{"compound": "4H-SiC", "space_group": "P63mc", "system": "As on Si's site next to Cl on C's site, on the hexagonal site of Si and the quasi-cubic site of C, net spin 0 μB at charge +2 and 1 μB at charge +1, in a metastable form at charge +1", "method": "HSE06", "remark": "such values missed their lab check", "relaxation energy (charge +2, from the geometry of charge +1) [eV]": 0.68, "Huang Rhys factor (charge +2, from the geometry of charge +1)": 13, "effective phonon energy (charge +2, along the +2/+1 configuration coordinate) [meV]": 48, "relaxation energy (charge +1, from the geometry of charge +2) [eV]": 0.36, "Huang Rhys factor (charge +1, from the geometry of charge +2)": 7.4, "effective phonon energy (charge +1, along the +2/+1 configuration coordinate) [meV]": 40}
{"compound": "bare Ru(0001)", "system": "band of the C-H stretch of CH bonded to two C and two Ru (one mode per cell) at the reacting site after the step RuCp2 → Ru(C5H5)* + C5H5*, 1.0 nm² cell", "method": "PBEsol", "remark": "not checked against measurements; the product may have lower forms", "infrared intensity (per cell, field normal to the surface) [km/mol]": 0.0}
{"compound": "cubic Au (gold)", "space_group": "Fm-3m, cubic", "system": "Cu_Au at the 60° 1/2⟨110⟩ dislocation, slip vector 1/2⟨110⟩ on (111), line sense along ⟨110⟩, one defect per 8.7 Å of dislocation length", "method": "PBEsol", "distance from Cu to its nearest atom (in the bulk) [Å]": 2.83, "Löwdin charge of Cu (in the bulk) [e]": 0.36}
{"compound": "Si0.5Ge0.5(100)-(2×1), with one H on each dimer atom", "system": "etch step H(g) → H (on the site's neighbour Ge), with the surface's Ge-Ge parted (the first reaction of H• near the Ge-Ge back bond of (*Ge)(*Si)(*SiH)GeH), near the site: one Ge that starts bonded to Si at 2.38, Ge at 2.44, Ge at 2.44 and Ge at 2.46 Å, 1.22 nm² cell", "method": "HSE06-D3(BJ)//r2SCAN+rVV10", "remark": "not checked against measurements; one random arrangement of the alloy", "reaction energy (from the separated reactants to the product) [eV]": -0.95}
{"compound": "Si(110):H (1 H per top Si) after H → F exchange at 0.8 sites/nm²", "system": "recoil ejection of F from the surface, 1.25 nm² slab at 0 K, outermost F with 1 bond to substrate Si, launched at 7.016 eV along the outward normal, single run", "method": "r2SCAN molecular dynamics", "rise of the F (at 6.61 fs) [Å]": 0.54, "rise of the F (at 14.26 fs) [Å]": 1.06, "rise of the F (at 23.14 fs) [Å]": 1.57, "rise of the F (at 33.64 fs) [Å]": 2.05, "rise of the F (at 45.64 fs) [Å]": 2.51, "rise of the F (at 60.64 fs) [Å]": 3.00}
{"compound": "HfF4(100)", "system": "reaction Hf(CH3CN)* + CH3CN(g) → Hf(CH3CN)2* at a top Hf atom (originally bonded to 6 F), 1.52 nm² cell", "method": "RPBE//r2SCAN+rVV10", "remark": "not checked against measurements; a state may be metastable", "reaction energy of the ligand's uptake [eV]": -0.02}
{"compound": "m-zirconia", "system": "W substitutional on Zr, charge -1, spin 3/2, about C1 symmetry, nucleus: O with 3 Zr at 2.09 to 2.16 Å, 2.76 Å from the atom with the most spin", "method": "HSE06", "net p spin on the atom (in its PAW sphere) [electrons]": 0.022}
{"compound": "elementary step SiF3N(CH3)2* → N(CH3)2* + SiF3* over Si/Ti-terminated C54-TiSi2(131) with lattice axes ordered a < b < c", "method": "harmonic transition-state theory on RPBE//rev-vdW-DF2", "remark": "DFT didn't follow the whole path", "log10 of the forward rate constant in s⁻¹ (200 °C)": 7.7, "log10 of the forward rate constant in s⁻¹ (300 °C)": 8.5, "log10 of the forward rate constant in s⁻¹ (400 °C)": 9.0, "log10 of the backward rate constant in s⁻¹ (300 °C, per site at unit coverages)": 0.6, "log10 of the reaction probability per collision from the gas (300 °C)": -9.4}